First-principles data

Q: What does rev-vdW-DF2 give for the surface reaction CO(ads) → C(ads) + O(ads) on Mo(110) with CO preadsorbed at a coverage of 7.1 nm⁻² (in-plane cell area 1.12 nm²) (remark: this method missed its lab check on clean surfaces' barriers; the layer rearranges into a higher form than its reference, and a lower one may exist; the barrier may be too high, as the path starts above the reactants' lowest state)?
A: The activation energy of the reverse reaction from the separately adsorbed products is 2.79 eV.

Q: What does RPBE//rev-vdW-DF2 give for the reaction CpH* → (Cp)* + H* on Rh(111) precovered with 7.9 CO per nm² (in-plane cell area 1.01 nm²)?
A: The activation energy of the reverse reaction from the separately adsorbed products is 0.72 eV and the change in apparent activation energy relative to the clean surface, both measured from the gas phase is 1.23 eV.

Task: estimate the RPBE//rev-vdW-DF2 result for N₂H₄* + Cl* → NH₂NH* + HCl* on Ru(0001) (6.9 Cl/nm² precoverage) (in-plane cell area 1.02 nm²) (remark: an adsorbed state may be short-lived; the barrier may be too high, as the path starts above the reactants' lowest state).
Answer: activation energy of the reverse reaction from the separately adsorbed products 0.56 eV